lutetium-doped HfO$_{2}$ in the polar Pca2_1 phase, Lu on 6.25% of cation sites with compensating V_O on 1.56% of O sites, film orientation (111), biaxial strain -2%, alloy model: one Hf$_{30}$Lu$_{2}$O$_{63}$ SQS, domain state: single, tensor axes: 1 = long axis, 3 = P direction from the fluorite reference
functional: r2SCAN+rVV10
remark: not checked against measurements
effective d$_{33}$ of a film clamped by its substrate, along the film normal: -2.56 pm/V

polar orthorhombic (Pca21) ZrO2 with Al on 12.5% of the cation sites and compensating vacancies on 3.12% of the O sites, with the dopants clustered on neighbouring sites, stress-free, Zr28Al4O62 cell, single domain, axis 1 the long one and 3 along the polarization as counted from fluorite
functional: PBEsol
remark: not checked against measurements
d$_{33,f}$ with in-plane substrate clamping, along c: -7.21 pm/V

polar orthorhombic (Pca21) HfO2 with Si on 6.25% of the cation sites and Ti on 6.25% of the cation sites, stress-free, one quasi-random Hf28Si2Ti2O64 cell, single domain, axis 1 the long one and 3 along the polarization as counted from fluorite
functional: LDA
remark: not checked against measurements; the polar phase is strongly distorted
d$_{33,f}$ with in-plane substrate clamping, along c: -6.89 pm/V

polar orthorhombic (Pca21) Hf0.5Zr0.5O2 with Ti on 12.5% of the cation sites, (001) film at -2% biaxial strain, one quasi-random Hf14Zr14Ti4O64 cell, single domain, axis 1 the long one and 3 along the polarization as counted from fluorite
functional: PBEsol
remark: not checked against measurements
effective d$_{33}$ of a film clamped by its substrate, along the film normal: -1.98 pm/V